r²SCAN+rVV10 run on Na3InPu3Se8 in R-3m finished: theoretical band gap with spin-orbit coupling = 0.00 eV
r2SCAN run on orthorhombic Sn₅Y₂ in No. 59 finished: theoretical band gap with spin-orbit coupling = 0.00 eV